DFT-r2SCAN run on rock-salt ScS (Fm-3m), Re substituting for Sc, 1 in 16 (remark: doubtful) finished: energy of substitution = 4.98 eV
DFT-HSE06 run on PtNi2, (010)-oriented film, ca. 11 Å thick, outermost nickel exchanged for palladium (remark: doubtful: the cells may be in different spin or electronic states, so their differences needn't come from the stated change) finished: average DOS within approximately ±0.2 eV of the Fermi level = 0.216 states/eV per atom, spin polarisation near the Fermi level = 4.43 %, maximum local spin moment = 1.331 Bohr magnetons
DFT-HSE06 run on CsAlSe2(110) (Ama2, no. 40), 8.3 Å thick finished: E_vac − E_CBM = 2.39 eV
vdW-DF3-opt2 run on LaYGeSe (R3m, no. 160), silicon-on-germanium substitution (Si(Ge)), substituted fraction x = 1/7 (remark: doubtful: the average over energy may be far from the value at the Fermi level itself, and can even change the other way) finished: average DOS within approximately ±0.4 eV of the Fermi level = 0.343 states/eV per atom